DFT results

r²SCAN predicts that MgCu2GeS2Te2 (C2) has a CBM effective mass of 0.15 m_e. GGA-PBEsol gives LiAgPbSe2 (P2/c) a CBM effective mass of 0.27 m_e. HISS gives Ag2CdGeTe3Se (Cm) a CBM effective mass of 0.10 m_e. rVV10 gives C16H22Br6F2P2Sn (P-1) a CBM effective mass of 1.45 m_e. r2SCAN+D3(BJ) predicts that ordered GaSe0.75S0.25 (P63mc) (remark: doubtful) has a CBM effective mass of 0.18 m_e. LAK gives the barium strontium titanium oxide Ba5SrTi4O14 (Amm2) (P = 1.5 GPa) a CBM effective mass of 0.71 m_e. TM predicts that GaAlS2Te (Pmm2) (sheared by +3% between the [100] and [001] axes) (remark: doubtful) has a CBM effective mass of 0.53 m_e. HSE gives Zr2AuAg3K4S8 (C2) (uniaxial strain ε = -0.8% along [001]) a CBM effective mass of 0.39 m_e. DFT-LDA gives Hf2CN4 (P-3m1) (+3% (0001) biaxial strain, out-of-plane dimension fixed) a CBM effective mass of 1.04 m_e. HSE06+D3(BJ) predicts that NbS2H (R3m) has a CBM effective mass of 0.61 m_e. r²SCAN gives the barium scandium bismuth oxide Ba2ScBiO6 (R-3) (cell parameters taken from Pb2ScBiO6) a CBM effective mass of 0.53 m_e. GGA-PBEsol gives chalcopyrite AgInS2 (I-42d) (remark: doubtful: the gap is so narrow that the bands may be inverted) a CBM effective mass of 0.06 m_e. GGA-PBEsol gives the calcium tin nitride CaSnN2 (P4/nmm) a CBM effective mass of 0.18 m_e. DFT-LDA gives CsNbCl6 (F-43m) a CBM effective mass of 1.19 m_e. HSE gives monoclinic Cu2SiS3 (Cc) (biaxially strained by +1.5% in the (001) plane) a CBM effective mass of 0.26 m_e. r²SCAN predicts that the indium gallium scandium phosphide In4GaScP6 (Pmm2) has a CBM effective mass of 0.19 m_e.